Simulation summary

Compound & Symmetry & Case & Theory & Remark & Result \\
\hline
a-HfO2 on a-InGaZnO4 & - & O atom (bonded to 1 Si at 1.66 Å, 1 Ga at 1.89 Å and 1 Zn at 1.99 Å; bonded to the added Si; 4.6 Å into the amorphous InGaZnO4 from the interface) at Si on Ga's site with added H (charge +2; 2.6 Å into the amorphous InGaZnO4 from the interface) in a stack & PBEsol ΔSCF on HSE06 geometries & atoms' shifts narrowly missed their lab check; one small model of the interface; includes a wider rearrangement of the stack & core-level O 1s binding-energy shift (relative to the same atom without the defect) 1.66 eV; initial-state part of the O 1s shift (relative to the same atom without the defect) 1.05 eV; final-state (screening) part of the O 1s shift (relative to the same atom without the defect) 0.61 eV \\
reaction Ru(PhEt)(chd)* → Ru(chd)* + PhEt* on Ru(0001) precovered with 7.5 CO per nm² & - & 1.59 nm² cell, PhEt: ethylbenzene, chd: 1,3-cyclohexadiene & harmonic transition-state theory on rev-vdW-DF2 & this method missed its lab check on clean surfaces' barriers; any barrier to entering the layer is left out; DFT didn't follow the whole path; the saddle is mainly another motion than the bond's breaking; may be too fast, as any rise to the separated fragments isn't counted & log10 of the reaction probability per collision from the gas (300 °C, if the layer doesn't block it) 0.0 \\
Au adatom on Cu(110) & - & - & r2SCAN+rVV10 & - & energy change on exchange with a surface atom 0.086 eV \\
the reaction IrCp(CO)2* → IrCp(CO)* + CO* on Ir(211) precovered with 7.7 O per nm² & - & 1.82 nm² cell & RPBE//rev-vdW-DF2 & - & energy of the transition state relative to the gas-phase reactant 0.97 eV; energy of the transition state less that on the clean surface, both relative to the gas 3.58 eV \\
hydroxylated α-cristobalite SiO2(101) (single silanols, 4.9 OH/nm²) & - & reaction O-AlMe2* + AcOH → O-AlMe(OAc)* + CH4 (co-reactant's ligand exchange; following O-H* + AlMe3 → O-AlMe2* + CH4; the grafted Al is bonded to one O and one OH of the surface), 1.63 nm² cell & HSE06-D3(BJ)//r2SCAN+rVV10 with a ωB97M-V cluster correction & not checked against measurements & reaction energy (from the separated reactants to the separated products) -2.03 eV; reaction energy (from the separated reactants to the adsorbed products, before desorption) -2.20 eV; desorption energy of the gaseous product 0.17 eV \\
gaseous ScEt2(NH2) & - & name: amidodiethylscandium & binary-encounter-Bethe (BEB) theory on G0W0 levels//ωB97X-D3(BJ) & not checked against measurements & electron-impact ionization rate coefficient (Maxwellian electrons, kT = 2 eV) 1e-15 m³/s; electron-impact ionization rate coefficient (Maxwellian electrons, kT = 3 eV) 6.3e-15 m³/s; electron-impact ionization rate coefficient (Maxwellian electrons, kT = 5 eV) 3.4e-14 m³/s; electron-impact ionization rate coefficient (Maxwellian electrons, kT = 10 eV) 1.5e-13 m³/s \\
SiO2 (nitrided) on SiC (4H polytype, polar planes) & - & Si atom (bonded to 2 O at 1.57 to 1.60 Å, 1 H at 1.64 Å and 1 N at 1.66 Å; 3.0 Å from the defect's centre; 1.4 Å into the amorphous SiO2 from the interface at the Si face (0001) of 4H-SiC) at an O vacancy (charge +1; spin moment 1 μB; 2.0 Å into the amorphous SiO2 from the interface at the Si face (0001) of 4H-SiC) in a stack & DFT-HSE06 & one small model of the interface; atoms move off their sites; the carrier is trapped on other atoms nearby & intrinsic-atomic-orbital (IAO) charge of Si (ground state) 1.63 e \\
B3 AlAs & - & complex formed by substitutional carbon on the arsenic site and substitutional oxygen on the arsenic site, charge 0, Cs symmetry, local vibrational mode: the 2nd highest of 12 found about its light atoms & DFT-r2SCAN & further local modes may be missing & share of the mode's kinetic energy (on the defect's C) 0.83; share of the mode's kinetic energy (on an Al 2.04 Å from the defect's C, the higher in share of 2 such) 0.07; share of the mode's kinetic energy (on an Al 2.04 Å from the defect's C, the lower in share of 2 such) 0.07; angle of the motion from a ⟨110⟩ direction (for the defect's C) 0 degrees \\
hydroxylated m-HfO2(-111) (2.3 terminal OH and 2.3 μ-OH per nm²) & - & band of the S-O stretch of O bonded to S (one mode per cell) at the reacting site after the step OH* + MeSO3H → O3SMe* + H2O, 1.3 nm² cell & DFT-PBEsol & not checked against measurements; the product may have lower forms; rough, from few k-points & infrared intensity (per cell, summed over both in-plane directions) 360 km/mol \\
Al(CH3)2Cl adsorbed on F-precovered (15.0 nm⁻²) Al-terminated Al3Ti(110) & - & 1.4 nm² cell & optB88-vdW//rev-vdW-DF2 & the same calculation in rev-vdW-DF2 missed its lab check on clean surfaces; the surface itself rearranges; the layer rearranges into a higher form than its reference, and a lower one may exist; the layer has a lower arrangement that the search missed; may include a further rebuilding of the surface & adsorption energy (negative if bound) -1.33 eV \\
interstitial Si near the interface of SiO2 on Si3N4 & - & 6.6 Å into the amorphous Si3N4 from interface 2, bonded to 4 N at charge +4, bonded to 1 H + 2 N + 1 Si at charge -2 & DFT-r2SCAN & one site in one model; includes a wider rearrangement of the stack; the defect moves or rebonds away from this site; not converged with the cell's size; its depth differs with its charge; the same calculation in HSE06 missed its lab check & effective correlation energy U (charge -1) -0.37 eV \\
amorphous Ga-Zn oxide (Ga:Zn = 1:5) & - & O atom (bonded to 1 Ga and 3 Zn; 3.64 Å from the defect) at interstitial H (charge -1; as H on metal; nearest metals Zn at 1.6 Å, Zn at 1.6 Å, Zn at 2.8 Å, Zn at 2.9 Å and Zn at 3.2 Å) & DFT-r2SCAN & such values missed their lab check; a learned potential made the glass; usually not the lowest form at this charge; includes a lasting rearrangement of the glass & quadrupole coupling C_Q of ¹⁷O 3.43 MHz; field-gradient asymmetry η 0.70 \\
4H-SiC & - & complex formed by substitutional gallium on the silicon site and substitutional magnesium on the silicon site, 4H polytype, charge -1, spin 1, on the hexagonal site of Si and the quasi-cubic site of Si, about C1 symmetry, nucleus: C with 3 Si at 1.82 to 1.84 Å and 1 Mg at 2.10 Å, 3.33 Å from the atom with the most spin & r2SCAN on HSE06 geometries & the ground state is unsure & net spin on the atom (in its Voronoi cell) 0.087 electrons \\
wurtzite GaN & P63mc & F on N's site next to Mn on Ga's site, charge +1, spin 5/2, about Cs symmetry, nucleus: Ga with 4 N at 1.90 to 1.96 Å, 3.24 Å from the atom with the most spin & r2SCAN on HSE06 geometries & - & quadrupole coupling eQVzz/h of ⁶⁹Ga -11.9 MHz; net spin on the atom (in its Voronoi cell) 0.011 electrons \\
bixbyite In2O3 & - & complex formed by substitutional zinc on the indium site and an indium monovacancy, on the In site with 6 O neighbours at a mean 2.18 Å and the In site with 6 O neighbours at a mean 2.19 Å, net spin 0 μB at charge -2 and 1 μB at charge -3, in a metastable form at charge -2 & DFT-HSE06 & one charge is never the lowest (negative U); a lower electronic state was found; the pair isn't bound at some charges; one vibration describes it poorly; from an extrapolated curve; such barriers missed their lab check, and real ones can be far lower & Marcus capture barrier (electron capture at charge -2) 0.71 eV \\
amorphous In-Ga-Zn oxide (In:Ga:Zn = 2:3:1) & - & In atom (neighbours O at 2.08, 2.11, 2.13, 2.25, 2.31 and 2.35 Å; nearest metal Ga at 3.00 Å; 6.2 Å from the defect) at an O vacancy holding one H (charge 0; as H on metal; the missing O was bonded to 1 In, 2 Ga and 1 Zn; nearest metals Ga at 1.8 Å, Ga at 2.2 Å, In at 2.4 Å, Zn at 2.9 Å and Ga at 3.6 Å) & HSE06 on r2SCAN geometries & a learned potential made the glass; it may ionize in a larger cell; this form is never the stable one in HSE06 & net s spin on the atom (in its PAW sphere) 0.004 electrons; net p spin on the atom (in its PAW sphere) 0.001 electrons; net d spin on the atom (in its PAW sphere) 0.000 electrons \\
cubic Sc2O3 & Ia-3 & Zr on Sc's site next to interstitial H, charge 0, C1 symmetry, local vibrational mode: the highest of 3 & HSE06 at r2SCAN's lattice & - & harmonic wavenumber (80-site cell, one k-point) 1462 cm-1 \\
SiO2/strained-Si0.75Ge0.25(001) (in-plane lattice constant of Si) & - & Si atom (bonded to 3 O at 1.63 to 1.65 Å and 1 Si at 2.47 Å; 1.4 Å from the defect's centre; 5.9 Å into the amorphous SiO2 from the other interface) at an O vacancy (charge 0; 5.6 Å into the amorphous SiO2 from the interface) in a stack & PBEsol ΔSCF on HSE06 geometries & atoms' shifts narrowly missed their lab check; one small model of the interface; the alloy is an ordered stand-in; the frozen core made Si's shifts 12% too large in test molecules & core-level Si 2p binding-energy shift (relative to the same atom without the defect) -0.54 eV; initial-state part of the Si 2p shift (relative to the same atom without the defect) -0.04 eV; final-state (screening) part of the Si 2p shift (relative to the same atom without the defect) -0.50 eV \\
clean anatase TiO2(101) surface & - & Ti atom (bonded to 4 Cl, and to 2 O of the surface) of intact adsorbed TiCl4, coverage 0.86 per nm² & r2SCAN+rVV10 & - & shortest bond length Ti-Cl 2.22 Å; longest bond length Ti-Cl 2.55 Å; shortest bond length Ti-O (to the surface) 1.90 Å; longest bond length Ti-O (to the surface) 1.91 Å; height above the adsorbate-free surface's top heavy atom 1.2 Å \\
reaction Pt(CH3)3(Cp)* → Pt(CH3)2(Cp)* + CH3* on Si-terminated PtSi(011) (axes b < a < c) precovered with 15.8 Si per nm² & - & 1.58 nm² cell & harmonic transition-state theory on RPBE//rev-vdW-DF2 & the surface itself rearranges; the search may have missed a lower arrangement of the layer; may be too fast, as any rise to the separated fragments isn't counted & log10 of the reaction probability per collision from the gas (300 °C) -13.9 \\
an extra Ir atom in amorphous Ta2O5 & - & charge 0, mean over cells' lowest sites & DFT-r2SCAN & this method missed its lab check; a learned potential made the glass & distance from Ir to its nearest atom 1.96 Å \\
a shorted capacitor of wurtzite Al0.67Sc0.33N (0001) between Ti-ended TiN(111) electrodes & - & 8 cation planes thick, ordered alloy with zigzag chains of the rarer cation, rock-salt TiN strained to fit the film, single domain, with 1/3 F added for each outermost cation at its top interface, polarized toward the top interface & PBEsol with a finer k-mesh on r2SCAN+rVV10 geometries & the same calculation in HSE06 missed its lab check; the electrode is strained by up to 5.6% & electron barrier (interface that the polarization points away from) 0.41 eV; electron barrier (interface that the polarization points toward) 1.01 eV; hole barrier (interface that the polarization points away from) 2.41 eV; hole barrier (interface that the polarization points toward) 1.81 eV \\
cyclo-CH(SiCl2)CHCHCHCH adsorbed on the Si/Ti-terminated Ti5Si3(0001) surface & - & - & optB88-vdW//rev-vdW-DF2 & the same calculation in rev-vdW-DF2 missed its lab check; the program warned about an electronic state; some starts fell apart, so it may be short-lived & formation energy (against HCl(g), SiH4(g), CH4(g) and H2(g)) 1.30 eV \\
w-AlN & - & complex formed by substitutional zirconium on the aluminum site and interstitial hydrogen, charge +1, spin 1/2, about Cs symmetry, nucleus: H with 2 Al at 2.01 Å, 4 N at 2.04 to 2.29 Å and 1 Zr at 2.09 Å, part of the defect and with the most spin & DFT-HSE06 & this charge is never the stable one & isotropic ¹H hyperfine coupling a 1029 MHz; axial ¹H hyperfine coupling b (A∥ = a + 2b) 3.89 MHz; net spin on the atom (in its Voronoi cell) 0.504 electrons; net s spin on the atom (in its PAW sphere) 0.270 electrons; net p spin on the atom (in its PAW sphere) 0.003 electrons \\
MgO(100) with each replaced O exchanged for 2 F, 5.7 per nm², starting from the bare surface & - & recoil ejection of F from the surface, kick along the outward normal to the F atom, which has 3 F-Mg bonds to the surface and is outermost, 1.41 nm² cell at 0 K, one trajectory after a recoil of 10.26 eV & r2SCAN molecular dynamics & the fragment may still share charge with the slab where its flight was stopped & gain in potential energy (at 5.31 fs) 0.33 eV; gain in potential energy (at 10.78 fs) 1.19 eV; gain in potential energy (at 15.6 fs) 2.09 eV; gain in potential energy (at 21.82 fs) 3.15 eV; gain in potential energy (at 28.63 fs) 4.15 eV; gain in potential energy (at 34.81 fs) 4.97 eV \\
amorphous In-Ga-Zn oxide (In:Ga:Zn = 1:3:6) & - & O atom (of those within 4 Å) whose 1s level changes most at an O vacancy (charge +2) & r2SCAN with a full core hole & such values missed their lab check; a learned potential made the glass; some sites aren't minima in HSE06; most sites include a lasting rearrangement of the glass & shift of the onset of the O K-edge absorption (relative to the same atom without the defect, mean over the 3 sites where it's bonded to 1 Ga and 2 Zn) -0.51 eV; shift of the onset of the O K-edge absorption (relative to the same atom without the defect, mean over the 6 sites where it's bonded to 1 Ga and 3 Zn) 0.10 eV; shift of the onset of the O K-edge absorption (relative to the same atom without the defect, mean over the 4 sites where it's bonded to 1 In, 1 Ga and 1 Zn) -0.42 eV; shift of the onset of the O K-edge absorption (relative to the same atom without the defect, mean over the 7 sites where it's bonded to 1 In, 1 Ga and 2 Zn) 0.01 eV; shift of the onset of the O K-edge absorption (relative to the same atom without the defect, mean over the 3 sites where it's bonded to 1 In and 3 Zn) -0.04 eV; shift of the onset of the O K-edge absorption (relative to the same atom without the defect, mean over the 3 sites where it's bonded to 4 Zn) 0.06 eV \\
zinc-blende SiGe & - & substitutional silver on the silicon site, an ordered alloy, charge 0, spin 1/2, about Cs symmetry, nucleus: Si with 4 Ge at 2.40 to 2.42 Å, 2.4 Å from the atom with the most spin, mean of 2 alike & r2SCAN on HSE06 geometries & not the lowest state that a search found; not HSE06's ground state; may be spin-contaminated; sensitive to the k-mesh; rough, as it's sensitive to the k-mesh; the isotropic part lacks core polarization & isotropic ²⁹Si hyperfine coupling a 14.4 MHz; axial ²⁹Si hyperfine coupling b (A∥ = a + 2b) 2.45 MHz \\
Ta atom inserted into amorphous Ta40W35Si25 & - & relaxed from the largest voids, mean over sites & PBEsol on r2SCAN geometries & not checked against measurements; a learned potential made the glass; the glass settled further at some sites; an estimate, as the glass settled further at some sites & solution energy (against bulk Ta) 1.18 eV \\
PbZrO3 & Pbam & Cr on Pb's site, on the 4g site with 4 O neighbours at a mean 2.50 Å & DFT-r2SCAN & - & distance from the Cr atom to its nearest neighbour, O (charge 0) 1.97 Å; displacement of the Cr atom from the lattice site (charge 0) 1.21 Å; distance from the Cr atom to its nearest neighbour, O (charge -2) 1.99 Å; displacement of the Cr atom from the lattice site (charge -2) 1.43 Å \\
alpha-Al2O3 & R-3c & complex formed by substitutional germanium on the aluminum site and substitutional lanthanum on the aluminum site, charge +2, spin 1/2, about C1 symmetry, nucleus: Al with 6 O at 1.78 to 2.03 Å, 1.99 Å from the atom with the most spin & r2SCAN on HSE06 geometries & the isotropic part lacks core polarization & isotropic ²⁷Al hyperfine coupling a -11.5 MHz; axial ²⁷Al hyperfine coupling b (A∥ = a + 2b) 0.62 MHz \\
monoclinic ZrO2 & - & complex formed by substitutional fluorine on the oxygen site and substitutional nitrogen on the oxygen site, charge +1, spin 1/2, on the O site with 3 Zr at a mean 2.09 Å and the O site with 3 Zr at a mean 2.09 Å, about C1 symmetry, nucleus: O with 3 Zr at 2.06 to 2.15 Å, 2.87 Å from the atom with the most spin & r2SCAN on HSE06 geometries & this charge is never the stable one; the sign means little, as η is near 1 & quadrupole coupling eQVzz/h of ¹⁷O -0.35 MHz \\
AuAl2 & Fm-3m & substitutional tantalum on the gold site, rich limits set by the pure elements or spontaneous vacancies, ignoring other compounds & RPBE on r2SCAN geometries & not checked against measurements & solution energy (Au-rich, Ta from bulk Ta) 3.87 eV; solution energy (Al-rich, Ta from bulk Ta) 2.61 eV \\